{"compound": "Hf2Zn3Al3", "space_group": "Pmmm", "system": "Ga replacing Zn (next to 4 Al, 4 Hf and 4 Zn), site fraction 1/12", "method": "PET-OMat-S (machine-learned potential)", "energy of substitution [eV]": -0.30}
{"compound": "NbCoAl", "space_group": "I4mm", "system": "Mn substituting for Nb, 1 in 9", "method": "SevenNet-l3i5 (machine-learned potential)", "energy of substitution [eV]": 0.13}
{"compound": "CaCo5", "space_group": "P6/mmm", "system": "Hf replacing Ca, site fraction 1/6", "method": "SevenNet-l3i5 (machine-learned potential)", "energy of substitution [eV]": -1.11}
{"compound": "Li2CaMgCl6", "space_group": "R3", "system": "Zn replacing Ca, site fraction 1/4", "method": "DFT (r2SCAN)", "energy of substitution [eV]": 4.42}
{"compound": "CrHfCN", "space_group": "P4/mmm", "system": "Si replacing C, site fraction 1/8", "method": "DFT-PBEsol", "energy of substitution [eV]": 3.71}
{"compound": "TiIrZn2", "space_group": "F-43m", "system": "Ta replacing Ti, site fraction 1/8", "method": "r2SCAN+SOC", "energy of substitution [eV]": 0.60}
{"compound": "Cd2HgS3", "space_group": "P1", "system": "Bi replacing Cd (site 2 of 3), site fraction 1/12", "method": "DFT-PBEsol", "energy of substitution [eV]": 1.88}
{"compound": "PtSbSe", "space_group": "P3m1", "system": "As substituting for Sb, 1 in 9", "method": "hybrid DFT (HSE06)", "energy of substitution [eV]": 0.23}
{"compound": "Zr2WTi2C5", "space_group": "R3m", "system": "Hf replacing Zr (site 1 of 2), site fraction 1/8", "method": "DFT (r2SCAN)", "energy of substitution [eV]": -0.24}
{"compound": "ordered In1.5Al0.5O3", "space_group": "P-6m2", "system": "N replacing O (next to 4 In), site fraction 1/18", "method": "DFT (r2SCAN)", "energy of substitution [eV]": 5.23}
{"compound": "Sn5Ge7", "space_group": "P3", "system": "Al replacing Sn (next to 1 Ge and 3 Sn), site fraction 1/15", "method": "optB88-vdW", "remark": "doubtful: it includes the strain energy of another functional's geometry", "energy of substitution [eV]": -0.09}
{"compound": "akimotoite (MgSiO3)", "system": "Cu replacing Si, site fraction 1/8", "method": "optB88-vdW", "remark": "doubtful: it includes the strain energy of another functional's geometry", "energy of substitution [eV]": 7.87}
{"compound": "Sc5Hf3N8", "space_group": "R-3m", "system": "F replacing N (next to 2 Hf and 4 Sc), site fraction 1/16", "method": "DFT (r2SCAN)", "energy of substitution [eV]": 0.29}
{"compound": "ordered Sn0.5Ge0.1875Si0.3125", "space_group": "Pm", "system": "Bi replacing Sn (site 7 of 8), site fraction 1/16", "method": "N12", "remark": "doubtful: it includes the strain energy of another functional's geometry", "energy of substitution [eV]": 0.68}
{"compound": "Nb6WAl", "space_group": "Pm-3", "system": "Cd replacing Al, site fraction 1/4", "method": "r2SCAN+SOC", "remark": "doubtful: it includes the strain energy of another functional's geometry", "energy of substitution [eV]": 1.52}
{"compound": "beta-Sr2SiO4", "system": "Rh replacing Sr (17-fold site), site fraction 1/8", "method": "hybrid DFT (HSE06)", "energy of substitution [eV]": 7.12}
{"compound": "Sn2As2Te5", "space_group": "P-3m1", "system": "S substituting for Te (next to 3 As), 1 in 20", "method": "DFT (LDA)", "remark": "doubtful: it includes the strain energy of another functional's geometry", "energy of substitution [eV]": 0.08}
{"compound": "MgCu2O3", "space_group": "Pmmn", "system": "N replacing O (4-fold site), site fraction 1/24", "method": "SevenNet-0 (machine-learned potential)", "energy of substitution [eV]": 3.43}
{"compound": "Rb2CaZnF6", "space_group": "Fm-3m", "system": "O substituting for F, 1 in 24", "method": "DFT (r2SCAN)", "energy of substitution [eV]": 4.46}
{"compound": "BiTaO4", "space_group": "P-1", "system": "Sb substituting for Bi (site 2 of 2), 1 in 4", "method": "DFT (LDA)", "remark": "doubtful: it includes the strain energy of another functional's geometry", "energy of substitution [eV]": 0.36}
{"compound": "Pt3GaO8", "space_group": "R-3m", "system": "Si substituting for Ga, 1 in 4", "method": "r2SCAN+D3(BJ)", "energy of substitution [eV]": -3.34}
{"compound": "ZrWN2", "space_group": "P-6m2", "system": "Ti replacing Zr, site fraction 1/8", "method": "DFT (r2SCAN)", "energy of substitution [eV]": -0.24}
{"compound": "PtTa2Se6", "system": "Sn substituting for Ta in a sheet, 1 in 6", "method": "DFT (r2SCAN)", "remark": "doubtful", "energy of substitution [eV]": 3.23}
{"compound": "Ti4GaGe7", "space_group": "C2", "system": "Pb replacing Ge (site 1 of 5), site fraction 1/28", "method": "SOGGA", "remark": "doubtful: it includes the strain energy of another functional's geometry", "energy of substitution [eV]": 1.71}